Calculated properties

Crystal & System & Method & Remark & Arrhenius activation energy of the reaction from the adsorbed state at 250 °C [eV] & log10 of the first-order rate constant for reaction of the adsorbed species, in s⁻¹, at 250 °C & Base-10 logarithm of the reverse rate coefficient in s⁻¹ at 250 °C & log10 of the site-normalised forward rate (s⁻¹) at 250 °C, reverse step neglected \\
\hline
a-SiO$_{2}$ slab with 4.1 surface OH per nm² & reaction O-H* + Ru(dmbd)(CO)3 → O-Ru(CO)3(dmbd·H)* (Ru(dmbd)(CO)3 = tricarbonyl(2,3-dimethylbutadiene)ruthenium) at a full inhibitor layer of (dimethylamino)trimethylsilane (bound by SiMe3(NMe2) + H* → SiC3H9* + C2H7N; 2.8 per nm²), less one molecule per cell,, A = 1.45 nm², P = 10 Pa & transition-state theory on HSE06-D3(BJ)//r2SCAN+rVV10 & not checked against measurements; one patch of a glass that a learned potential made; the slab has a lower form; with estimated vibrations & 2.21 & -10.2 & 2.5 & -18.9 \\